DFT results

| formula | space group | system | method | remark | result |
|---|---|---|---|---|---|
| super-Cmcm InSb | - | Te on the In site (Te_In) (site 2 of 2), substituted fraction x = 1/12 | DFT (PBEsol) | doubtful | substitution energy E_sub 0.35 eV |
| (010)-oriented Zr2CoNi surface | P2_1/m | film thickness 4.0 Å | EAM (force field) | - | surface energy 2.04 J m-2 |
| (001)-oriented Sc2W2C3 surface | C2/m | film thickness 15.5 Å | DFT-LDA | - | work function Φ 4.57 eV |
| Rb2MgZn2Se4 | C2/m | - | HSE06 hybrid DFT | - | computed largest energy gap near the Fermi level 2.912 eV; computed electronic gap between occupied and empty levels 2.912 eV |
| (100)-oriented BaFeRhAs2 surface | I-4m2 | film thickness 6.0 Å | r2SCAN meta-GGA | - | ⟨dNN⟩ 2.568 Å; height difference between the highest and lowest nuclei in the film 4.484 Å; shortest interatomic contact 2.323 Å |
| Zr4In2N | I4_1/amd | - | r2SCAN meta-GGA | - | ΔHf -0.84 eV/atom |
| (010)-oriented HgZn2Se3 surface | Cc | film thickness 18.5 Å | HSE06 hybrid DFT | - | computed electronic band gap 1.74 eV |
| HgZn2SeTe2 | P1 | neutral Hg interstitial, 24-atom cell | PBEsol0 | - | computed largest energy gap near the Fermi level 0.882 eV; computed electronic gap between occupied and empty levels 0.882 eV |
| (110)-oriented K2NbCl2Br4 surface | C2/m | film thickness 11.7 Å | DFT (PBEsol) | - | work function Φ 4.25 eV |
| (110)-oriented Ca3AgIn2 surface | P4/mmm | film thickness 7.8 Å | DFT (PBEsol) | doubtful | N(E) within ~0.2 eV of EF 0.636 states/eV per atom |
| La2YLuO6 | R3 | neutral La vacancy (V_La) (site 1 of 2), 30 atoms/cell | BLYP | - | net spin magnetic moment per cell 2.994 Bohr magnetons; highest spin moment of any atom 0.437 Bohr magnetons |
| (100)-oriented Zr4PtGa surface | I422 | film thickness 13.3 Å | HSE06 hybrid DFT | - | N(E) within ~0.2 eV of EF 0.860 states/eV per atom |
| PtPd2Te6 | R-3 | (11-20) surface, 10.5 Å film | DFT-LDA | doubtful: it includes the strain energy of another functional's geometry | surface energy 0.88 J m-2 |
| (001)-oriented FeGeO3 clinopyroxene surface | - | film thickness 5.0 Å | PBEsol+DMFT | - | max. long-lived d moment (PM state) 3.865 Bohr magnetons; largest unscreened (instantaneous) d-shell local moment 3.884 Bohr magnetons |
| TaPt2SSe5 | P3m1 | - | rev-vdW-DF2 | - | N(E) within ~0.4 eV of EF 0.281 states/eV per atom |
| TiVN | P4/nmm | - | r2SCAN meta-GGA | - | N(E) within ~0.2 eV of EF 0.452 states/eV per atom |
| TiFe3C | Pm-3m | Nb on the Ti site (Nb_Ti), substituted fraction x = 1/8 | r2SCAN meta-GGA | - | N(E) within ~0.4 eV of EF 0.546 states/eV per atom |
| MgBe3C4N8 | I222 | - | PET-OMat-S (machine-learned potential) | - | Hill shear modulus 31.69 GPa; VRH-averaged elastic modulus E 86.25 GPa; Γ-point frequency of the computational cell's topmost phonon branch 2181 cm^-1; enthalpy of mixing ΔH_mix from the I-4m2 end members BeCN2 and MgCN2 -7.136 meV per atom; polycrystalline Poisson's ratio ν (Hill average) 0.361; longitudinal sound velocity vl (polycrystalline) 8.377 km s⁻¹ |
| LaLuW3O12 | Cc | - | PET-OMAD-S (machine-learned potential) | - | volume per atom 14.4 Å^3/atom |
| Cu2MgZnP4O14 | C2 | - | B1WC | - | computed electronic band gap 2.79 eV |
| (100)-oriented Sc3CAs surface | Cmcm | film thickness 3.5 Å | PET-OMat-S (machine-learned potential) | - | surface energy 1.10 J m-2 |
| Nb3Si2 | P4/mbm | Mn on the Si site (Mn_Si), substituted fraction x = 1/12 | HSE06 hybrid DFT | doubtful | substitution energy E_sub 2.19 eV |
| NiV2F12 | P-1 | - | r²SCAN+rVV10 | - | magnetic moment per atom 0.13 μB/atom |
| SnZnSSe | - | two-dimensional crystal | AM05 | doubtful | ionisation energy 5.62 eV |